We ran HSE06+rVV10 on r2SCAN+rVV10 geometries on free-standing defect-free H-phase WSe2 monolayer with one Ta adatom, at 4% biaxial tensile strain (remark: not checked against measurements; may not be converged) and found that its barrier to pass through the sheet from its deepest site is 5.10 eV.
When single Cd atom on unsupported 1H-phase MoTe2 monolayer with one Mo atom removed is calculated with rev-vdW-DF2 on r2SCAN+rVV10 geometries (remark: not checked against measurements; assumes that the spin changes freely), the barrier to pass through the sheet from its deepest site is 1.12 eV.
When single Re atom on freestanding pristine monolayer SnS2 in the 1T phase is calculated with HSE06+rVV10 on r2SCAN+rVV10 geometries (remark: not checked against measurements; a lower state that displaces an atom of the sheet isn't counted), the barrier to pass through the sheet from its deepest site is 1.70 eV.
When one O atom on freestanding h-BN monolayer with a 4-atom nanopore (one N and its 3 nearest neighbours missing) is calculated with HSE06-D3(BJ) on r2SCAN+rVV10 geometries (remark: r2SCAN+rVV10 missed the one such barrier measured; bonds of the sheet break open; only between two bound sites, not for getting free; leaving the opening costs more; partly strain, at r2SCAN+rVV10's lattice constant; this method shows no barrier at that structure), the barrier to pass through the sheet from its deepest site is -0.23 eV.